Simulation summary

crystal; space group; system; functional; remark; result
interstitial Ni atom in organosilicate glass (SiCOH) with CH3:Si = 1:1; -; defect charge +1, ensemble average over cells; DD-PBE0 on r2SCAN geometries; "not checked against measurements; the glass is a bond-switching model"; ΔE‡ for 10 Å migration from the lowest-energy site 1.08 eV
As-vacancy defect near the interface between Al2O3 and In0.5Ga0.5As(110); -; 7.1 Å into the In0.5Ga0.5As from interface 1, the upper (110) face of In0.5Ga0.5As against Al2O3, at a site bonded to 2 Ga + 2 In, Fermi level at the VBM of In0.5Ga0.5As, against grey As; DFT-r2SCAN; "one site in one model; includes a wider rearrangement of the stack; not checked against measurements"; "formation energy for a defect charge of -2 3.91 eV; formation energy for a defect charge of -3 4.69 eV"
transition state of the gas-phase abstraction Rh(EtCp)(CO)2 + NH2 → Rh(cyclo[C(CH2CH2)CHCHCHCH])(CO)2 + NH3; -; S = 1/2 pathway; ωB97X-D3(BJ); -; "imaginary-mode wavenumber (magnitude) 1843 cm⁻¹; total Hirshfeld charge of the reactant 1 fragment 0.06 e; sum of atomic spin populations over the first reactant 0.49"
polar Pca2₁ phase of ZrO2 with 6.25 cat.% Mg and compensating vacancies on 3.12% of O sites; -; coherent with the (001) plane of the polar phase at +2% biaxial strain, in its own most stable orientation, one SQS supercell (Zr30Mg2O62); r2SCAN+rVV10; -; "volume/cation 34.59 Å3; mean biaxial stress (tension positive) 5.5 GPa"
slab of Ge(111) whose top-layer atoms are each capped with one H; -; etch step (*Ge)Ge(OH)3 + HCl(g) → *GeH + GeCl(OH)3(g) (HCl breaking the last Ge-Ge back bond), 1.25 nm² surface cell; HSE06-D3(BJ)//r2SCAN+rVV10 with a ωB97M-V cluster correction; r2SCAN+rVV10 missed its lab check on barriers; "E_act (adsorbed reactants → TS) 1.78 eV; barrier height relative to the separated reactants 1.41 eV; E_a,rev (from adsorbed products) 1.64 eV"
interstitial H near the HfO2/InAs(001) interface, the InAs being In-terminated; -; 6.2 Å into the InAs from interface 1, the upper cation-terminated (001) face of InAs against HfO2, bonded to 1 As at charge +1, bonded to 1 In at charge -1; DFT-HSE06; "one site in one model; one charge is only metastable; its depth differs with its charge; this method missed its lab check"; "thermodynamic charge transition level ε(+1/-1) referenced to the InAs valence band maximum 0.87 eV; distance below the InAs CBM of the Fermi level at which charge states +1 and -1 have equal formation energy -0.63 eV; (+1/-1) charge transition level above the VBM of amorphous HfO2 3.41 eV; trap level (+1/-1) below E_C of a-HfO2 2.14 eV; thermodynamic charge transition level ε(0/-1) referenced to the InAs valence band maximum 0.57 eV; distance below the InAs CBM of the Fermi level at which charge states 0 and -1 have equal formation energy -0.33 eV"
amorphous SiO2 with a surface OH density of 4.1 nm⁻²; -; "reaction O-H* + O-Pd(acac)* → (O)2Pd* + Hacac (later ligand exchange; following O-H* + Pd(acac)2 → O-Pd(acac)* + Hacac; the grafted Pd is bonded to one O and one OH of the surface), 1.45 nm² supercell"; rev-vdW-DF2//r2SCAN+rVV10; "not checked against measurements; one patch of a glass that a learned potential made; the initial surface has a lower form"; ΔE_rxn to the separated products at the best site found 2.69 eV
the reaction SiH2Cl2* → SiH2Cl* + Cl* on Ni/Si-terminated NiSi(111) precovered with 6.9 Cl per nm²; -; 1.16 nm² cell; harmonic transition-state theory on RPBE//rev-vdW-DF2; the reactant is unbound in this method, so this means little; "log₁₀ of the forward rate constant k_f (s⁻¹) at 200 °C -12.2; log₁₀ of the forward rate constant k_f (s⁻¹) at 300 °C -8.2; log₁₀ of the forward rate constant k_f (s⁻¹) at 400 °C -5.4"
a single Rh adatom at a B step (with a triangular microfacet) of Al(111); -; -; transition-state theory on PBEsol with r2SCAN+rVV10's prefactor; "the same calculation in r2SCAN+rVV10 missed its lab check on barriers; the adatom is metastable, as it's lower once it enters or rearranges the surface; the prefactor is assumed, and may be tenfold off; only a scale, as the barrier is under 3 kT"; "push-out rate per path for descending the step at 25 °C 2.3e+12 s⁻¹; push-out rate per path for descending the step at 100 °C 2.4e+12 s⁻¹; push-out rate per path for descending the step at 250 °C 2.6e+12 s⁻¹; push-out rate per path for descending the step at 400 °C 2.6e+12 s⁻¹"
the reaction SiH3CH3* → SiH2CH3* + H* on Si-terminated TaSi2(10-12) precovered with 3.9 N(CH3)2 per nm²; -; 1.53 nm² cell; harmonic transition-state theory on RPBE//rev-vdW-DF2; "an adsorbed state may be short-lived; the surface itself rearranges; the layer rearranges into a higher form than its reference, and a lower one may exist; getting through the layer probably has a higher barrier; the reactant is unbound in this method, so this means little"; "log₁₀ of the forward rate constant k_f (s⁻¹) at 200 °C 3.7; log₁₀ of the forward rate constant k_f (s⁻¹) at 300 °C 4.9; log₁₀ of the forward rate constant k_f (s⁻¹) at 400 °C 5.8"
amorphous Ga2O3; -; "Ga atom (bonded to 5 O; 2.42 Å from the defect) at interstitial H (charge -1; as a hydroxyl; nearest metals Ga at 2.4 Å, Ga at 2.4 Å, Ga at 2.9 Å, Ga at 3.3 Å and Ga at 3.4 Å)"; HSE06 on r2SCAN geometries; "such values missed their lab check; a learned potential made the glass; metals trap two of the electrons; includes a lasting rearrangement of the glass"; gallium-71 quadrupolar coupling C_Q -26.0 MHz
ZrCp(NMe2)3 adsorbed on bare Cu(100); -; coverage 0.99 per nm², intact; rev-vdW-DF2; the same calculation in r2SCAN+rVV10 missed its lab check; E_ads (negative for stable adsorption) -1.29 eV
β-Si3N4(0001) with 6.0 NH2 and 6.0 NH per nm²; -; "etch step (*N)TiF3 + HCl(g) → *NH + TiClF3(g) (HCl breaking the last Ti-N back bond; once the site has reacted with 2 HF; Ti in place of the reacting Si atom; the site also has a dative bond to *NH; the site also has a dative bond to *NH2), 1.50 nm² cell"; rev-vdW-DF2//r2SCAN+rVV10; "r2SCAN+rVV10 missed its lab check on barriers; a higher saddle may lie on the way; a lower path may exist; a proton is already shared or passed in the adsorbed state; the reference surface relaxed to a lower form"; E_act (adsorbed reactants → TS) 3.97 eV
the gas-phase dissociative ionization e⁻ + Ni(O2CH)2 → Ni(O2CH) + O2CH⁺ (rearranged) + 2 e⁻; -; -; CCSD(T)//ωB97X-D3(BJ); "not checked against measurements; a ground state's spin is unsure"; thermochemical threshold at 0 K 11.77 eV
Al6Re; Cmcm, No. 63; 0.2 at.% Al-rich; RPBE + dilute-defect thermodynamics; "the same calculation in r2SCAN missed its lab check on diffusion in compounds; a lower path may exist; may not be converged with the cell's size"; E_a,eff(V_Re, ∥b, 300 °C), formation + migration 4.00 eV
GaN (10-10) surface, otherwise clean; -; "reaction H2(g) + C2H5* → H* + C2H6(g) (exchange with a surface group; the molecule's H atom bonds to the surface group's C atom, and the rest of the molecule stays on the surface) at a surface Ga atom, neighbouring N atom carrying H, lateral cell area 1.32 nm²"; r2SCAN+rVV10; -; "transition-state Bader charge of the reacting Ga atom 1.63 e; transition-state Bader charge of the reacting C atom -0.39 e"